First-principles data

Pt2NiAl4 (10-10) surface (space group R-3m), 4.8 Å film by LDA => electronic density of states near the Fermi level (within about 0.2 eV) 0.435 states/eV per atom
TaIrSi (001) surface (space group Pnma), 7.3 Å film by HSE => electronic density of states near the Fermi level (within about 0.2 eV) 0.421 states/eV per atom